Calculated properties

With r2SCAN+rVV10, we obtain for orthorhombic Hg(NO3)I (space group Pnma) a DOS effective mass m*_DOS (holes) of 9.9 m_0, a 300 K effective density of valence-band states N_V of 7.8e+20 cm⁻³ and an energy separation between the two highest valence bands of 0.00 eV.
With r2SCAN+rVV10, we obtain for monoclinic C14H14AgN5O3 (space group P2/c) a DOS effective mass m*_DOS (holes) of 8.6 m_0, a 300 K effective density of valence-band states N_V of 6.3e+20 cm⁻³ and an energy separation between the two highest valence bands of 0.00 eV.
Calculations on orthorhombic Y(NH3)(BH4)3 (space group Cmc2_1) with r2SCAN+rVV10 yield a DOS effective mass m*_DOS (holes) of 3.6 m_0, a 300 K effective density of valence-band states N_V of 1.7e+20 cm⁻³ and an energy separation between the two highest valence bands of 0.00 eV.
With r2SCAN, we obtain for monoclinic BiNF3 (space group C2/c) a DOS effective mass m*_DOS (holes) of 7.7 m_0, a 300 K effective density of valence-band states N_V of 5.4e+20 cm⁻³ and an energy separation between the two highest valence bands of 0.00 eV.
With r2SCAN+rVV10, we obtain for monoclinic BaGa2Cl8 (space group P2/c) a DOS effective mass m*_DOS (holes) of 6.5 m_0, a 300 K effective density of valence-band states N_V of 4.2e+20 cm⁻³ and an energy separation between the two highest valence bands of 0.00 eV.
Calculations on Nb2O5 (space group P21/m) with r2SCAN+rVV10 yield a DOS effective mass m*_DOS (holes) of 3.9 m_0, a 300 K effective density of valence-band states N_V of 1.9e+20 cm⁻³ and an energy separation between the two highest valence bands of 0.00 eV.
Calculations on monoclinic ZrSeS (space group P2_1/m) with r2SCAN+rVV10 yield a DOS effective mass m*_DOS (holes) of 2.5 m_0, a 300 K effective density of valence-band states N_V of 9.9e+19 cm⁻³ and an energy separation between the two highest valence bands of 0.00 eV.
Calculations on smirnite (Bi2O2(TeO3)) with r2SCAN+rVV10 yield a DOS effective mass m*_DOS (holes) of 1.8 m_0, a 300 K effective density of valence-band states N_V of 6.2e+19 cm⁻³ and an energy separation between the two highest valence bands of 0.22 eV.
With r2SCAN+rVV10, we obtain for monoclinic C6H20I4N2O2Pb (space group P2_1/c) a DOS effective mass m*_DOS (holes) of 0.48 m_0, a 300 K effective density of valence-band states N_V of 8.4e+18 cm⁻³ and an energy separation between the two highest valence bands of 0.30 eV.
With r2SCAN+U, we obtain for monoclinic SrFeO2I (space group C2/m) a DOS effective mass m*_DOS (holes) of 3.5 m_0, a 300 K effective density of valence-band states N_V of 1.6e+20 cm⁻³ and a spacing between the uppermost valence band and the next one of like spin of 0.07 eV.
With r2SCAN+rVV10, we obtain for monoclinic PbMgI4 (space group C2/m) a DOS effective mass m*_DOS (holes) of 0.89 m_0, a 300 K effective density of valence-band states N_V of 2.1e+19 cm⁻³ and an energy separation between the two highest valence bands of 0.61 eV.
With r2SCAN+rVV10, we obtain for monoclinic VO(PO4) (space group C2/m) a DOS effective mass m*_DOS (holes) of 2.8 m_0, a 300 K effective density of valence-band states N_V of 1.2e+20 cm⁻³ and an energy separation between the two highest valence bands of 0.23 eV.
Calculations on triclinic C26H22Ag2F14O4S2 (space group P-1) with r2SCAN+rVV10 yield a DOS effective mass m*_DOS (holes) of 2.7 m_0, a 300 K effective density of valence-band states N_V of 1.1e+20 cm⁻³ and an energy separation between the two highest valence bands of 0.17 eV.
With r2SCAN+rVV10, we obtain for monoclinic CdIn2I2Br2 (space group C2/m) a DOS effective mass m*_DOS (holes) of 1.7 m_0, a 300 K effective density of valence-band states N_V of 5.3e+19 cm⁻³ and an energy separation between the two highest valence bands of 0.15 eV.
Calculations on MgMoTeO6 (space group P21212) with r2SCAN+rVV10 yield a DOS effective mass m*_DOS (holes) of 11 m_0, a 300 K effective density of valence-band states N_V of 9.6e+20 cm⁻³ and an energy separation between the two highest valence bands of 0.00 eV.
Calculations on monoclinic C8H6Cl2Cu2N4 (space group P2_1/c) with r2SCAN+rVV10 yield a DOS effective mass m*_DOS (holes) of 17 m_0, a 300 K effective density of valence-band states N_V of 1.7e+21 cm⁻³ and an energy separation between the two highest valence bands of 0.00 eV.
With r2SCAN+rVV10, we obtain for monoclinic Ag2RuBr4F2 (space group C2/m) a DOS effective mass m*_DOS (holes) of 6.0 m_0, a 300 K effective density of valence-band states N_V of 3.7e+20 cm⁻³ and a spacing between the uppermost valence band and the next one of like spin of 0.18 eV.
With r2SCAN+rVV10, we obtain for monoclinic TlBrCl4 (space group C2/c) a DOS effective mass m*_DOS (holes) of 7.0 m_0, a 300 K effective density of valence-band states N_V of 4.6e+20 cm⁻³ and an energy separation between the two highest valence bands of 0.00 eV.
With r2SCAN+rVV10, we obtain for monoclinic RhIBr2 (space group C2/m) a DOS effective mass m*_DOS (holes) of 1.6 m_0, a 300 K effective density of valence-band states N_V of 5.2e+19 cm⁻³ and an energy separation between the two highest valence bands of 0.49 eV.
Calculations on NaClF6 (space group C2/m) with r2SCAN+rVV10 yield a DOS effective mass m*_DOS (holes) of 5.0 m_0, a 300 K effective density of valence-band states N_V of 2.8e+20 cm⁻³ and an energy separation between the two highest valence bands of 1.47 eV.
With r2SCAN+rVV10, we obtain for triclinic NaTcCl4 (space group P-1) a DOS effective mass m*_DOS (holes) of 8.5 m_0, a 300 K effective density of valence-band states N_V of 6.2e+20 cm⁻³ and a spacing between the uppermost valence band and the next one of like spin of 0.33 eV.
Calculations on monoclinic C6H17Ag2N3O5S2 (space group P2_1) with r2SCAN+rVV10 yield a DOS effective mass m*_DOS (holes) of 8.1 m_0, a 300 K effective density of valence-band states N_V of 5.8e+20 cm⁻³ and an energy separation between the two highest valence bands of 0.13 eV.
Calculations on SnP2O6 (space group P21/c) with r2SCAN+rVV10 yield a DOS effective mass m*_DOS (holes) of 7.0 m_0, a 300 K effective density of valence-band states N_V of 4.6e+20 cm⁻³ and an energy separation between the two highest valence bands of 0.00 eV.
With r2SCAN+rVV10, we obtain for orthorhombic NbRhS4 (space group Pmn2_1) a DOS effective mass m*_DOS (holes) of 4.3 m_0, a 300 K effective density of valence-band states N_V of 2.3e+20 cm⁻³ and an energy separation between the two highest valence bands of 0.00 eV.
Calculations on monoclinic SrSb2F10 (space group Cc) with r2SCAN+rVV10 yield a DOS effective mass m*_DOS (holes) of 15 m_0, a 300 K effective density of valence-band states N_V of 1.4e+21 cm⁻³ and an energy separation between the two highest valence bands of 0.00 eV.
Calculations on triclinic NH4SmHP3O10 (space group P-1) with r2SCAN+rVV10 yield a DOS effective mass m*_DOS (holes) of 5.6 m_0, a 300 K effective density of valence-band states N_V of 3.3e+20 cm⁻³ and an energy separation between the two highest valence bands of 0.05 eV.
Calculations on KTl2NbO4 (space group Pmn21) with r2SCAN+rVV10 yield a DOS effective mass m*_DOS (holes) of 4.1 m_0, a 300 K effective density of valence-band states N_V of 2.1e+20 cm⁻³ and an energy separation between the two highest valence bands of 0.53 eV.
With r2SCAN+rVV10, we obtain for orthorhombic NaCl·H2O (space group Pmma) a DOS effective mass m*_DOS (holes) of 9.3 m_0, a 300 K effective density of valence-band states N_V of 7.2e+20 cm⁻³ and an energy separation between the two highest valence bands of 0.00 eV.
With r2SCAN+rVV10, we obtain for CdIn2I2Cl2 (space group C2/m) a DOS effective mass m*_DOS (holes) of 5.8 m_0, a 300 K effective density of valence-band states N_V of 3.5e+20 cm⁻³ and an energy separation between the two highest valence bands of 0.04 eV.
Calculations on Lu(NO3)(OH)2 (space group P21) with r2SCAN+rVV10 yield a DOS effective mass m*_DOS (holes) of 18 m_0, a 300 K effective density of valence-band states N_V of 1.9e+21 cm⁻³ and an energy separation between the two highest valence bands of 0.00 eV.
Calculations on Tl2IrI2Br4 (space group C2/m) with r2SCAN+rVV10 yield a DOS effective mass m*_DOS (holes) of 2.8 m_0, a 300 K effective density of valence-band states N_V of 1.2e+20 cm⁻³ and a spacing between the uppermost valence band and the next one of like spin of 0.00 eV.
Calculations on monoclinic C2H3CuN4 (space group P2_1/c) with r2SCAN+rVV10 yield a DOS effective mass m*_DOS (holes) of 6.9 m_0, a 300 K effective density of valence-band states N_V of 4.5e+20 cm⁻³ and an energy separation between the two highest valence bands of 0.10 eV.